Relaxed structures from a DFT study of these cases:
- an Al vacancy with added H near the interface of amorphous Al2O3 on amorphous InGaZnO4
- an Al vacancy near the interface of amorphous Al2O3 on amorphous InGaZnO4

They can include metastable forms and reference structures, such as a clean host or a free molecule. Learned potentials proposed many of the starting structures, and made any amorphous part.

A periodic cell (Al51Ga20HIn20O158Zn20, charge +1, net moment 1 μB), relaxed in r2SCAN:
270
Lattice="11 0 0 0 11 0 0 0 25.6374" pbc="T T T"
Ga 8.28 3.735 0.333
O 7.584 9.486 0.25
O 0.28 9.93 0.262
In 2.57 3.958 0.517
O 5.703 7.175 0.629
Zn 6.919 0.243 0.701
Zn 3.537 0.547 0.689
Ga 5.697 5.302 1.088
O 8.978 5.317 1.065
In 3.588 7.523 1.076
O 1.408 7.729 1.126
In 9.423 9.104 1.087
O 5.888 3.237 1.193
In 10.961 6.149 1.161
O 3.845 5.393 1.333
O 3.102 2.21 1.646
O 9.065 2.651 1.632
O 3.367 9.813 1.594
Zn 10.968 2.897 1.664
O 0.405 0.978 1.771
Zn 1.491 9.648 1.845
O 0.931 4.47 2.179
O 5.84 0.298 2.37
O 9.672 7.523 2.525
O 8.824 10.576 2.547
Ga 5.83 2.122 2.593
O 6.415 5.561 2.872
Zn 8.463 5.796 2.921
Ga 10.401 0.302 3.147
O 4.358 7.711 3.081
Ga 2.877 2.028 3.443
Zn 8.884 2.841 3.546
O 0.434 9.718 3.496
In 4.327 9.894 3.48
O 1.105 6.712 3.682
O 7.165 2.098 3.876
O 4.624 2.703 3.899
Zn 5.005 4.713 3.98
Ga 1.351 4.87 3.968
Ga 10.777 7.959 3.951
O 2.949 0.366 4.167
O 9.371 4.553 4.22
In 7.451 10.937 4.233
Zn 2.922 7.125 4.256
In 6.091 7.35 4.298
O 1.657 3.005 4.353
O 10.111 1.458 4.545
O 6.074 9.416 4.482
O 3.224 5.194 4.57
O 7.981 6.931 5.008
Zn 1.637 10.173 5.019
O 3.014 8.84 5.109
Ga 5.758 2.42 5.51
Zn 0.145 2.891 5.645
O 6.186 4.25 5.558
O 8.825 10.115 5.616
O 10.718 8.116 5.742
O 0.85 4.888 5.883
In 8.34 5.024 5.93
O 6.677 0.939 6.031
O 5.098 6.807 6.113
In 2.802 4.054 6.368
O 4.16 2.345 6.563
In 8.755 8.256 6.637
In 9.831 0.517 6.722
Zn 0.349 6.536 6.716
O 0.91 10.748 6.729
In 3.949 8.312 6.91
Zn 2.773 0.906 7.042
O 9.746 2.627 7.068
O 1.522 2.526 7.157
Zn 5.681 5.348 7.322
O 9.46 6.273 7.347
O 4.204 10.405 7.309
O 1.827 7.652 7.565
O 7.034 8.81 7.749
In 6.419 10.846 7.749
O 7.473 4.461 7.76
Ga 0.873 9.251 7.843
O 4.009 4.513 8.049
O 8.463 0.424 8.385
O 10.157 8.926 8.428
In 8.083 2.579 8.514
Ga 4.382 2.693 8.521
O 6.07 1.933 8.638
In 0.276 3.09 8.758
Zn 8.559 5.575 8.978
O 4.22 8.317 9.02
O 3.309 1.172 9.06
O 5.933 6.046 9.21
Ga 3.892 10.218 9.213
O 1.974 9.746 9.327
O 10.939 1.129 9.421
Zn 2.282 7.603 9.544
O 9.478 3.905 9.597
In 6.338 8.109 9.565
O 5.669 10.475 9.845
Zn 1.636 0.537 9.998
O 1.708 3.947 9.988
Ga 10.002 7.967 10.029
Ga 4.647 5.238 10.237
O 8.357 7.084 10.178
O 0.498 6.96 10.316
In 9.373 0.246 10.422
O 4.521 3.365 10.385
Zn 6.005 1.406 10.565
O 7.959 1.802 10.659
O 3.204 6.392 10.736
Ga 2.846 3.022 11.176
O 9.83 9.402 11.235
O 2.181 1.388 11.619
In 9.176 3.186 11.619
In 1.22 5.399 11.562
O 6.006 8.305 11.645
O 3.513 9.331 11.813
Ga 4.306 7.496 11.905
O 5.419 5.818 11.951
Zn 7.439 6.48 11.979
O 0.029 3.668 12.205
O 5.225 1.095 12.274
Zn 5.301 10.138 12.264
O 10.111 1.061 12.469
O 2.857 4.244 12.549
O 8.101 4.719 12.521
Ga 0.938 1.2 12.925
Ga 9.935 8.92 13.032
O 8.377 7.839 13.154
O 0.672 8.246 13.287
Ga 2.392 9.114 13.278
Zn 4.365 4.975 13.446
O 3.426 7.329 13.497
O 0.589 5.602 13.581
Ga 5.832 2.03 13.682
O 7.686 2.105 13.769
O 1.533 10.723 13.857
O 5.863 3.854 14.017
Al 0.106 3.974 14.01
Al 7.74 3.942 14.066
O 6.253 10.04 14.094
O 0.893 2.385 14.29
Ga 7.212 8.473 14.375
O 9.569 10.048 14.465
In 9.386 1.16 14.594
Al 0.585 6.984 14.594
O 9.456 3.566 14.679
O 3.093 9.216 15.109
Al 3.6 7.472 15.327
O 5.93 7.458 15.321
O 5.197 1.44 15.377
O 4.137 5.676 15.389
O 10.176 7.373 15.446
O 7.554 5.149 15.468
Al 1.891 10.422 15.622
Al 5.939 10.87 15.617
O 1.947 6.735 15.655
O 2.989 3.374 15.812
Al 9.876 8.963 15.913
O 0.592 4.232 15.952
Al 2.401 5.037 16.042
Al 5.792 5.696 16.048
Al 1.337 2.482 16.05
O 7.67 0.244 16.194
O 8.054 8.812 16.167
H 7.927 10.246 16.242
O 2.188 0.97 16.332
O 10.471 1.838 16.45
O 0.424 9.717 16.405
Al 4.479 2.729 16.474
Al 9.737 3.535 16.515
O 8.474 5.012 16.633
O 5.481 9.678 16.813
O 5.581 4.071 16.938
Al 6.586 8.184 17.012
O 7.897 2.65 17.136
O 3.89 7.636 17.273
O 6.518 6.426 17.528
Al 7.174 4.128 17.675
Al 7.785 1.078 17.814
O 2.498 5.197 17.819
O 2.681 10.126 17.754
Al 4.139 9.265 17.862
O 4.178 1.881 17.98
O 1.416 2.608 18.043
Al 0.927 9.547 18.12
Al 2.531 0.993 18.18
O 10.024 3.535 18.346
Al 2.728 6.844 18.355
O 1.327 7.868 18.537
Al 10.764 1.81 18.578
O 6.381 0.479 18.666
O 9.248 0.754 18.719
Al 1.263 4.286 18.715
O 10.187 9.05 18.682
O 0.809 0.23 18.807
O 6.889 8.531 18.759
O 0.136 5.607 19.031
Al 7.226 6.756 19.153
O 7.512 4.629 19.33
O 8.968 6.685 19.267
Al 10.686 7.357 19.284
Al 9.452 4.928 19.387
Al 5.014 1.458 19.529
O 4.559 9.278 19.629
Al 9.439 10.28 19.7
Al 6.361 9.943 19.839
O 3.234 0.822 19.955
O 3.482 6.695 19.956
O 0.379 1.98 20.404
O 1.98 4.177 20.375
O 5.99 6.348 20.367
O 5.945 2.759 20.462
O 7.955 10.253 20.575
Al 0.953 0.239 20.688
Al 6.139 4.582 20.817
Al 4.871 7.72 20.762
O 1.974 9.716 20.814
O 5.503 0.309 20.916
O 0.053 7.427 21.032
Al 3.692 10.354 21
O 9.773 4.612 21.064
Al 2.975 5.458 21.106
O 10.415 10.431 21.108
Al 1.302 2.96 21.503
O 6.224 8.744 21.464
O 4.402 4.561 21.674
Al 6.57 1.613 21.834
Al 1.603 8.171 21.771
Al 0.065 5.753 21.89
O 3.623 8.329 21.974
O 1.844 6.307 22.159
Al 7.581 9.612 22.178
O 8.228 2.314 22.273
O 7.168 4.837 22.326
O 1.002 0.529 22.499
O 2.713 2.443 22.514
Al 8.814 4.14 22.468
O 0.534 4.003 22.675
O 3.832 10.896 22.8
Al 4.146 3.355 22.947
Al 10.604 10.273 22.879
O 6.968 0.094 23.04
O 9.063 9.081 23.006
O 5.596 2.363 23.148
O 9.796 5.93 23.153
Al 2.461 0.857 23.322
O 0.763 8.891 23.279
O 5.016 6.485 23.525
Al 4.142 7.959 23.618
Al 6.554 5.779 23.714
Al 9.28 7.467 23.79
Al 5.326 10.848 23.769
Al 8.688 1.693 23.887
O 10.005 0.532 24.197
O 9.319 3.514 24.203
O 7.572 7.176 24.193
O 5.369 9.139 24.265
Al 0.104 3.945 24.35
O 4.067 3.489 24.709
O 2.831 8.071 24.755
O 2.129 0.542 24.979
Al 5.713 2.651 25.043
Al 1.048 8.419 25.02
O 6.678 4.611 25.088
O 7.499 1.951 25.197
O 1.007 5.162 25.222
O 10.273 7.686 25.246
Al 6.568 8.237 25.213
O 5.188 0.821 25.259
O 0.573 2.588 25.371
Al 0.436 0.759 25.539

A periodic cell (Al51Ga20HIn20O158Zn20, charge +1, net moment 1 μB), relaxed in r2SCAN:
270
Lattice="11 0 0 0 11 0 0 0 25.6374" pbc="T T T"
O 7.593 9.491 0.246
Ga 8.305 3.755 0.343
O 0.29 9.945 0.296
In 2.58 3.975 0.52
Zn 6.94 0.244 0.719
Zn 3.536 0.552 0.707
O 5.744 7.183 0.675
Ga 5.713 5.304 1.106
O 9.005 5.333 1.081
In 10.978 6.16 1.141
In 3.611 7.527 1.08
O 1.42 7.737 1.141
In 9.431 9.107 1.077
O 5.883 3.235 1.204
O 3.861 5.402 1.351
O 9.089 2.664 1.627
Zn 10.99 2.929 1.637
O 3.382 9.816 1.608
O 3.109 2.22 1.65
O 0.427 1.014 1.77
Zn 1.507 9.642 1.868
O 0.955 4.496 2.17
O 5.868 0.301 2.395
O 9.681 7.542 2.53
O 8.834 10.606 2.513
Ga 5.841 2.129 2.604
O 6.435 5.55 2.889
Zn 8.488 5.82 2.935
Ga 10.414 0.314 3.124
O 4.367 7.71 3.088
Ga 2.878 2.032 3.444
Zn 8.901 2.857 3.535
O 0.439 9.733 3.508
In 4.334 9.892 3.498
O 1.111 6.728 3.703
O 7.184 2.125 3.878
O 4.63 2.707 3.907
Zn 5.01 4.715 3.975
Ga 1.363 4.887 3.968
Ga 10.778 7.974 3.962
O 2.955 0.371 4.17
O 9.415 4.558 4.22
In 7.451 10.934 4.196
O 1.659 3.023 4.341
Zn 2.933 7.128 4.261
In 6.1 7.344 4.303
O 10.134 1.466 4.53
O 6.085 9.406 4.486
O 3.236 5.197 4.574
O 7.994 6.919 5.006
Zn 1.653 10.172 5.033
O 3.028 8.842 5.112
Ga 5.762 2.423 5.508
Zn 0.164 2.929 5.633
O 6.196 4.257 5.568
O 8.843 10.098 5.551
O 10.713 8.114 5.758
O 0.878 4.909 5.899
In 8.378 5.018 5.927
O 6.65 0.914 5.987
O 5.09 6.806 6.11
In 2.827 4.065 6.377
In 9.865 0.53 6.617
O 4.181 2.355 6.58
In 8.762 8.263 6.634
Zn 0.365 6.551 6.74
O 0.914 10.733 6.733
In 3.937 8.305 6.926
O 9.763 2.648 7.031
Zn 2.782 0.908 7.068
O 1.548 2.533 7.141
Zn 5.706 5.352 7.302
O 4.185 10.397 7.319
O 9.469 6.272 7.357
O 1.818 7.688 7.582
O 7.5 4.434 7.746
O 7.05 8.794 7.733
In 6.404 10.823 7.698
Ga 0.859 9.283 7.911
O 4.033 4.518 8.067
O 8.481 0.396 8.247
In 8.121 2.537 8.48
Ga 4.423 2.683 8.532
O 10.154 8.94 8.537
O 6.11 1.921 8.63
In 0.289 3.057 8.737
Zn 8.566 5.54 8.972
O 4.239 8.307 9.029
O 3.342 1.169 9.076
O 5.962 6.063 9.159
Ga 3.908 10.202 9.243
O 0.008 1.061 9.278
O 1.983 9.749 9.381
O 9.493 3.862 9.607
Zn 2.284 7.605 9.556
In 6.376 8.127 9.573
O 5.723 10.446 9.781
O 1.698 3.871 10.031
Zn 1.667 0.567 10.05
Ga 10.011 7.879 10.134
In 9.451 0.038 10.177
Ga 4.663 5.251 10.177
O 8.354 7.007 10.197
O 0.509 6.855 10.258
O 4.569 3.383 10.371
Zn 6.108 1.316 10.54
O 8.07 1.636 10.582
O 3.218 6.382 10.724
Ga 2.943 3.008 11.192
O 9.739 9.293 11.281
In 1.281 5.346 11.523
In 9.134 3.065 11.594
O 2.308 1.376 11.662
O 6.066 8.333 11.654
O 3.59 9.36 11.759
O 5.422 5.791 11.897
Zn 7.377 6.324 11.917
Ga 4.383 7.485 11.867
O 10.394 0.593 12.173
O 5.287 1.089 12.235
O 0.022 3.284 12.294
Zn 5.365 10.14 12.281
O 8.152 4.623 12.495
O 2.813 4.199 12.587
Ga 0.915 1.43 12.827
Ga 10.627 9.825 12.897
O 0.804 8.305 13.089
Ga 2.515 9.117 13.237
Zn 4.37 4.941 13.423
O 0.362 5.542 13.396
O 8.112 7.441 13.364
O 3.525 7.364 13.468
Ga 5.882 1.97 13.683
O 7.762 2.071 13.666
O 1.372 10.691 13.751
O 5.877 3.805 13.999
Al 0.03 3.909 14.043
H 8.881 7.19 13.963
Al 7.728 3.921 14.056
O 6.232 10.063 14.134
Al 0.55 7.006 14.326
O 0.702 2.249 14.415
Ga 7.035 8.445 14.399
O 9.552 10.154 14.384
O 9.39 3.546 14.766
In 9.236 1.168 14.921
O 10.08 7.424 15.077
O 3.019 9.229 15.087
Al 3.577 7.464 15.302
O 5.236 1.42 15.377
O 4.054 5.634 15.391
O 1.868 6.706 15.447
O 5.737 7.467 15.393
O 7.49 5.146 15.464
Al 1.764 10.403 15.544
Al 9.733 8.969 15.728
Al 6.109 10.89 15.716
O 2.943 3.352 15.834
O 0.565 4.247 15.861
Al 2.312 5.037 16.005
Al 1.309 2.473 16.109
Al 5.698 5.702 16.057
O 7.987 8.681 16.072
O 7.726 0.409 16.236
O 2.108 0.914 16.318
Al 4.467 2.704 16.446
O 0.307 9.662 16.357
O 10.448 1.921 16.63
Al 9.709 3.631 16.58
O 8.477 5.153 16.596
O 5.553 4.059 16.938
O 5.474 9.688 16.854
Al 6.581 8.195 17.025
O 3.761 7.633 17.249
O 8.015 2.824 17.289
O 6.478 6.391 17.549
Al 7.149 4.291 17.656
Al 7.806 1.171 17.825
O 2.228 5.259 17.788
Al 4.088 9.26 17.835
O 2.61 10.09 17.785
O 4.164 1.834 17.944
O 1.443 2.607 18.049
Al 0.831 9.55 18.082
Al 2.509 0.967 18.165
O 10.246 3.804 18.357
Al 2.628 6.856 18.361
O 1.199 7.848 18.518
Al 10.792 1.825 18.572
O 6.401 0.534 18.675
O 0.773 0.229 18.803
O 9.235 0.888 18.816
Al 1.16 4.269 18.825
O 6.891 8.514 18.773
O 10.139 9.117 18.767
O 8.999 6.689 19.221
Al 7.218 6.752 19.17
O 7.502 4.704 19.343
Al 10.64 7.459 19.406
Al 5.009 1.489 19.507
Al 9.411 4.954 19.493
O 4.545 9.29 19.613
O 0.22 5.651 19.669
Al 9.422 10.386 19.739
Al 6.354 9.963 19.817
O 3.474 6.689 19.905
O 3.2 0.851 19.951
O 0.398 2.017 20.381
O 2.12 4.072 20.353
O 5.979 6.37 20.395
O 5.921 2.786 20.48
O 7.931 10.279 20.587
Al 0.964 0.263 20.683
Al 4.846 7.742 20.741
O 5.469 0.328 20.898
Al 6.105 4.605 20.855
O 1.993 9.745 20.85
Al 3.703 10.41 20.982
O 9.616 4.494 21.119
Al 2.964 5.457 21.067
O 10.976 7.63 21.146
O 10.408 10.508 21.14
Al 1.371 2.924 21.51
O 6.197 8.763 21.462
O 4.397 4.618 21.718
Al 0.024 5.715 21.729
Al 1.613 8.222 21.823
Al 6.536 1.607 21.851
O 1.778 6.336 22.042
O 3.609 8.261 21.993
Al 7.565 9.613 22.181
O 8.188 2.282 22.32
O 7.116 4.829 22.372
O 1.015 0.603 22.492
Al 8.727 4.082 22.523
O 2.761 2.446 22.556
O 0.568 4.017 22.61
O 3.837 10.875 22.805
Al 10.608 10.31 22.893
O 6.931 0.08 23.044
Al 4.164 3.395 22.98
O 9.063 9.098 23.003
O 9.832 5.944 23.098
O 5.594 2.376 23.172
Al 2.481 0.858 23.334
O 0.798 8.972 23.32
O 5.011 6.466 23.644
Al 4.147 7.942 23.637
Al 6.561 5.786 23.762
Al 9.31 7.468 23.757
Al 5.316 10.824 23.796
Al 8.688 1.68 23.921
O 10.016 0.535 24.219
O 9.33 3.515 24.21
O 7.598 7.181 24.194
Al 0.13 3.974 24.291
O 5.368 9.121 24.287
O 4.092 3.514 24.74
O 2.832 8.071 24.767
O 2.139 0.535 24.987
Al 1.058 8.446 25.042
Al 5.715 2.635 25.064
O 6.72 4.621 25.129
O 7.502 1.942 25.222
O 1.028 5.174 25.201
O 10.293 7.698 25.23
Al 6.585 8.229 25.223
O 5.187 0.812 25.277
O 0.589 2.61 25.339
Al 0.453 0.778 25.547

A periodic cell (Al51Ga20HIn20O158Zn20, charge +1, net moment 1 μB), relaxed in r2SCAN:
270
Lattice="11 0 0 0 11 0 0 0 25.6374" pbc="T T T"
O 7.584 9.492 0.248
O 0.275 9.912 0.253
Ga 8.261 3.727 0.367
In 2.55 3.944 0.555
O 5.685 7.164 0.627
Zn 6.91 0.251 0.69
Zn 3.547 0.537 0.69
Ga 5.68 5.292 1.116
O 8.959 5.308 1.093
In 3.569 7.514 1.092
O 1.391 7.716 1.13
In 9.418 9.098 1.107
O 5.871 3.224 1.197
In 10.948 6.134 1.196
O 3.828 5.386 1.335
O 9.055 2.626 1.637
O 3.361 9.791 1.578
O 3.09 2.191 1.654
Zn 10.959 2.86 1.693
O 0.402 0.943 1.777
Zn 1.487 9.646 1.848
O 0.922 4.438 2.191
O 5.789 0.288 2.317
O 9.673 7.511 2.534
Ga 5.813 2.1 2.595
O 8.826 10.556 2.563
O 6.4 5.546 2.882
Zn 8.452 5.79 2.963
O 4.351 7.696 3.085
Ga 10.405 0.278 3.169
Ga 2.872 2.005 3.454
O 0.441 9.696 3.503
In 4.332 9.878 3.466
Zn 8.872 2.816 3.56
O 1.108 6.685 3.671
O 7.16 2.048 3.861
O 4.617 2.677 3.907
Zn 5.007 4.69 4.014
Ga 1.347 4.843 3.984
Ga 10.788 7.938 3.958
O 2.944 0.332 4.146
O 9.362 4.524 4.233
Zn 2.924 7.1 4.275
In 6.086 7.336 4.308
In 7.475 10.921 4.266
O 1.647 2.976 4.362
O 6.09 9.403 4.447
O 10.103 1.442 4.549
O 3.217 5.168 4.58
O 7.983 6.898 4.994
Zn 1.649 10.149 5.029
O 3.026 8.818 5.117
Ga 5.74 2.392 5.526
O 6.189 4.211 5.559
O 8.848 10.101 5.639
Zn 0.133 2.862 5.66
O 10.724 8.089 5.744
O 0.841 4.865 5.887
In 8.33 4.991 5.949
O 6.66 0.911 6.036
O 5.091 6.785 6.108
In 2.788 4.03 6.386
O 4.141 2.319 6.573
In 8.76 8.23 6.64
Zn 0.342 6.51 6.73
O 0.926 10.724 6.739
In 9.847 0.484 6.785
In 3.955 8.293 6.924
Zn 2.759 0.882 7.078
O 9.736 2.597 7.08
O 1.508 2.507 7.175
Zn 5.675 5.328 7.334
O 9.454 6.252 7.35
O 4.196 10.384 7.333
O 1.83 7.625 7.565
O 7.019 8.786 7.724
O 7.468 4.435 7.776
In 6.408 10.826 7.762
Ga 0.881 9.224 7.851
O 3.999 4.492 8.057
O 8.444 0.394 8.402
O 10.16 8.908 8.417
In 8.07 2.558 8.526
Ga 4.372 2.672 8.533
O 6.055 1.905 8.639
In 0.263 3.065 8.783
Zn 8.566 5.544 8.993
O 4.221 8.293 9.031
O 3.301 1.149 9.085
O 5.927 6.029 9.218
Ga 3.891 10.188 9.246
O 1.97 9.715 9.344
O 10.926 1.078 9.387
Zn 2.269 7.568 9.541
In 6.346 8.083 9.55
O 9.471 3.871 9.618
O 5.675 10.448 9.861
Zn 1.619 0.505 10.012
O 1.699 3.931 9.998
Ga 9.998 7.955 10.023
Ga 4.634 5.224 10.229
O 8.35 7.08 10.16
O 0.482 6.929 10.305
In 9.364 0.233 10.443
O 4.514 3.352 10.388
Zn 5.994 1.379 10.571
O 7.941 1.78 10.65
O 3.195 6.378 10.742
Ga 2.84 2.998 11.177
O 9.843 9.386 11.231
O 2.13 1.387 11.62
In 1.21 5.388 11.573
O 6.021 8.271 11.638
In 9.143 3.149 11.652
O 3.55 9.342 11.808
Ga 4.307 7.492 11.889
O 5.41 5.803 11.952
Zn 7.419 6.497 11.972
O 10.995 3.695 12.213
O 5.199 1.11 12.278
Zn 5.325 10.139 12.318
O 10.08 1.09 12.474
O 2.863 4.228 12.544
O 8.123 4.756 12.515
Ga 0.896 1.216 12.944
Ga 9.957 8.874 13.027
O 8.39 7.808 13.141
O 0.715 8.22 13.222
Ga 2.402 9.127 13.254
Zn 4.348 4.986 13.441
O 3.436 7.322 13.484
O 7.683 2.171 13.634
O 0.651 5.582 13.631
Ga 5.829 2.066 13.667
O 1.519 10.724 13.831
Al 0.102 3.965 14.009
Al 7.763 3.969 14.046
O 5.874 3.909 14.059
O 6.323 10.052 14.074
O 0.949 2.425 14.291
Ga 7.264 8.481 14.391
O 9.568 10.043 14.403
In 9.25 1.12 14.634
Al 0.633 7.013 14.58
O 9.467 3.524 14.693
O 3.082 9.219 15.087
Al 3.632 7.491 15.305
O 5.894 7.451 15.286
O 5.259 1.439 15.35
O 4.113 5.68 15.39
O 10.22 7.466 15.383
O 7.602 5.139 15.469
Al 1.891 10.443 15.583
Al 6.159 10.908 15.629
O 1.966 6.772 15.681
O 3.012 3.397 15.823
Al 9.812 9.035 15.893
O 0.598 4.235 16.022
Al 2.402 5.056 16.049
Al 5.786 5.692 15.972
O 7.785 0.431 16.106
Al 1.369 2.486 16.055
O 8.047 8.713 16.136
O 2.231 0.977 16.306
Al 4.528 2.733 16.42
O 0.408 9.768 16.381
O 10.536 1.848 16.497
Al 9.775 3.528 16.531
O 8.625 5.143 16.566
O 5.532 9.719 16.786
O 5.627 4.075 16.894
Al 6.587 8.189 16.966
O 8.066 2.805 17.216
O 3.943 7.659 17.271
Al 7.247 4.304 17.545
O 6.553 6.385 17.482
Al 7.878 1.139 17.713
O 2.712 10.15 17.735
O 2.409 5.242 17.837
Al 4.182 9.309 17.819
O 4.247 1.896 17.93
O 1.495 2.603 18.055
Al 0.961 9.586 18.063
Al 2.595 1.031 18.151
Al 2.753 6.879 18.322
O 10.229 3.544 18.417
Al 10.842 1.772 18.539
O 1.38 7.93 18.541
O 6.474 0.532 18.621
Al 1.058 4.332 18.581
O 10.193 9.056 18.65
O 9.29 0.789 18.716
O 6.826 8.478 18.739
O 0.844 0.214 18.823
O 10.867 5.775 18.765
O 7.675 4.824 19.182
Al 7.132 6.716 19.154
Al 10.778 7.46 19.28
Al 9.46 4.879 19.403
Al 5.099 1.51 19.459
O 4.571 9.326 19.619
Al 9.457 10.31 19.666
O 8.858 6.944 19.782
Al 6.386 9.97 19.77
O 3.304 0.886 19.907
O 3.447 6.731 19.953
O 1.712 4.356 20.348
O 0.395 1.948 20.416
O 5.987 2.845 20.436
O 5.915 6.303 20.367
O 7.972 10.209 20.533
Al 0.946 0.224 20.705
H 8.881 7.127 20.731
Al 4.842 7.754 20.754
O 2.032 9.756 20.847
O 5.558 0.366 20.865
Al 3.73 10.456 20.943
Al 5.983 4.598 20.954
O 0.159 7.388 21.004
O 9.808 4.615 21.063
Al 2.887 5.5 21.077
O 10.423 10.38 21.093
O 6.222 8.732 21.449
Al 1.246 3.012 21.469
O 4.274 4.544 21.662
Al 6.567 1.655 21.832
Al 1.67 8.194 21.809
Al 0.124 5.742 21.942
O 3.621 8.285 22.003
Al 7.562 9.629 22.15
O 8.227 2.342 22.28
O 7.153 4.866 22.334
O 1.869 6.316 22.256
O 0.973 0.49 22.522
O 2.654 2.445 22.475
Al 8.816 4.172 22.475
O 0.516 4.011 22.713
O 3.85 10.935 22.755
Al 10.592 10.258 22.879
O 6.942 0.105 23.013
Al 4.069 3.354 22.969
O 9.037 9.068 22.981
O 5.578 2.44 23.117
O 9.748 5.98 23.084
Al 2.443 0.848 23.305
O 0.745 8.868 23.283
O 5.006 6.429 23.531
Al 4.138 7.904 23.637
Al 6.556 5.776 23.762
Al 9.259 7.483 23.814
Al 5.315 10.821 23.759
Al 8.693 1.715 23.895
O 9.983 0.523 24.196
O 9.313 3.539 24.211
O 7.562 7.175 24.225
O 5.358 9.116 24.258
Al 0.1 3.909 24.39
O 4.021 3.463 24.722
O 2.821 8.049 24.76
O 2.137 0.532 24.968
Al 5.697 2.66 25.036
Al 1.038 8.397 25.029
O 6.666 4.595 25.105
O 5.178 0.826 25.219
O 7.486 1.957 25.187
O 0.978 5.147 25.244
Al 6.557 8.243 25.237
O 10.258 7.673 25.256
O 0.561 2.555 25.39
Al 0.44 0.732 25.542
